Simulation summary

At the DFT-PBEsol level, Hf2Si (P-62m) shows an energy of formation of -0.72 eV/atom. Experimentally, Hf2Si (I4/mcm) has a formation enthalpy of -188.3 kJ/mol.

At the BLYP level, NbAgCu4 (F-43m, #216) shows a volume of 14.6 Å³/atom.

According to N12, Cu5Ir (Cmmm, #65) has a volume of 12.1 Å³/atom.

At the DFT (LDA) level, YAgSe2 (C2/m) (-1.5% biaxial strain in the (100) plane) shows a theoretical band gap of 1.47 eV.